r²SCAN gives Tm on ZnS(001) an areal energy density of the interface of -3.97 J/m2. r²SCAN predicts that a RhSi contact to Ge(110) has an areal energy density of the interface of 0.929 J/m2. r²SCAN predicts that a Mg contact to CdSe(0001) has an areal energy density of the interface of -1.32 J/m2. r²SCAN predicts that Lu3Si5 on Ge(110) has an areal energy density of the interface of 0.0947 J/m2. r²SCAN gives a TaB2 contact to AlP(001) an areal energy density of the interface of 1.11 J/m2. r²SCAN gives the Co/Pb interface an excess energy per unit interface area of 1.01 J/m2 and a work of separation W_sep of 1.70 J/m2. r²SCAN gives a Rh2Ge contact to InGaAs2(001) an areal energy density of the interface of 0.828 J/m2. r²SCAN predicts that a Sb contact to GaAs(001) has an areal energy density of the interface of 0.652 J/m2. r²SCAN predicts that the Au/Ru interface has an excess energy per unit interface area of 1.06 J/m2 and a work of separation W_sep of 2.66 J/m2. r²SCAN predicts that a Ru contact to ZnS(110) has an areal energy density of the interface of 1.86 J/m2. r²SCAN predicts that a Lu3Si5 contact to Ga2AsP(001) has an areal energy density of the interface of -0.178 J/m2. r²SCAN gives a Mo contact to AlGaAs2(001) an areal energy density of the interface of 1.48 J/m2. r²SCAN predicts that a HfB2 contact to BeTe(110) has an areal energy density of the interface of 1.95 J/m2. r²SCAN predicts that a Sc3Si5 contact to Ge(001) has an areal energy density of the interface of 0.332 J/m2. r²SCAN predicts that an In contact to InAlAs2(110) has an areal energy density of the interface of 0.354 J/m2. r²SCAN predicts that a HfB2 contact to BAs(001) has an areal energy density of the interface of 2.62 J/m2. r²SCAN predicts that an In contact to Ga2AsP(110) has an areal energy density of the interface of 0.320 J/m2. r²SCAN predicts that a V3Si contact to Ge(110) has an areal energy density of the interface of 0.843 J/m2. r²SCAN predicts that an Y3Ge5 contact to Ga2AsSb(001) has an areal energy density of the interface of -0.0589 J/m2. r²SCAN gives a TiB2 contact to InP(110) an areal energy density of the interface of 2.16 J/m2. r²SCAN gives an Al contact to BP(110) an areal energy density of the interface of 1.44 J/m2. r²SCAN predicts that La on GaSb(001) has an areal energy density of the interface of -3.97 J/m2. r²SCAN gives a Ti3SiC2 contact to InGaAs2(001) an areal energy density of the interface of -0.598 J/m2. r²SCAN predicts that Sc3Si5 on CdZnTe2(001) has an areal energy density of the interface of -0.139 J/m2.